GGA-PBE predicts that a 2D form of In₂Ga₂SSe₃ (remark: doubtful) has an ionization energy of 6.13 eV.
GGA-PBEsol predicts that monoclinic SnC₂O₆ in C2 has a lowest optical phonon at the zone centre (negative if imaginary) of 83.89 cm⁻¹.
GGA-PBEsol predicts that tetragonal BaSnO₂S in P4/mmm has a density of 5.957 g/cm³, a mean distance to the nearest neighbour of 2.368 Å, a lattice constant a of 4.238 Å, a lattice constant c of 4.968 Å and a mean distance from the Sn site to its 4 nearest neighbours of 2.119 Å.
GGA-PBEsol gives cubic LiCrF₃ in P2₁3 a density of 3.484 g/cm³, a mean distance to the nearest neighbour of 1.971 Å, a lattice constant a of 6.046 Å and a mean distance from the Cr site to its 6 nearest neighbours of 2.077 Å.
SevenNet-l3i5 (machine-learned potential) predicts that tetragonal Ba₂TiZrO₆ in P4/mmm (in the Ba₂HfZrO₆ lattice) has an elastic constant C44 of 84.08 GPa, a Poisson's ratio (Hill average) of 0.234, a longitudinal speed of sound in a polycrystal of 6.443 km/s, a transverse speed of sound in a polycrystal of 3.798 km/s and an elastic Debye temperature of 506.5 K.
rigid-ion Morse (force field) predicts that BaSr2Zr3O9 in P4/mmm has a bulk modulus of 181 GPa.
GGA-PBE gives Mg2Cd2P2BrCl in C2 (+1% uniaxial strain along [010]) a lattice constant a of 13.45 Å, a lattice constant b of 6.372 Å, a lattice constant c of 5.991 Å, a density of 3.231 g/cm³, a mean distance to the nearest neighbour of 2.480 Å and a shortest distance from Cl to its first shell of neighbours of 2.440 Å.
PBE+D3(BJ) gives Al2PAs in Cm (remark: doubtful: it includes the strain energy of another functional's geometry) an energy of formation of -0.49 eV/atom.
WC predicts that CoNi3 in P4/mmm (remark: doubtful: it includes the strain energy of another functional's geometry) has an energy of formation of 0.11 eV/atom.
GGA-PBEsol predicts that Zr3NbC4 in R-3m has a volume of 12.3 Å³/atom.
GGA-PBEsol predicts that AuSbZr2O6 in P4/mmm has a volume of 13.4 Å³/atom.
GGA-PBEsol predicts that SrRuO3 in Imma (+1.5% biaxial strain in the (001) plane) has a density of states within about 0.2 eV of the Fermi level of 0.464 states/eV per atom, a spin polarisation near the Fermi level of -30.42 %, a largest spin moment on one atom of 0.968 μB, an energy relative to the unstrained cell of 4.310 meV/atom and a mean in-plane stress, positive in tension of 3.978 GPa. Experimentally, unstrained SrRuO3 (perovskite, Pnma) has an ordered moment of 1.4 μB (for Ru, neutron diffraction).
SCAN predicts that trigonal NbSSe in P3̄m1 has a density of states within about 0.2 eV of the Fermi level of 0.846 states/eV per atom.
GGA-PBEsol gives trigonal HfWVC₃ in P3̄m1 (at 10 GPa) a density of states within about 0.4 eV of the Fermi level of 0.415 states/eV per atom.
GGA-PBE predicts that monoclinic MgCdZn₂S₄ in Pm has a mean electron mass of 0.18 m_e.
GGA-PBE predicts that orthorhombic K₂Sr₈Si₃S₅ in Fmm2 (at 1.5 GPa) has a volume of 28.8 Å³/atom.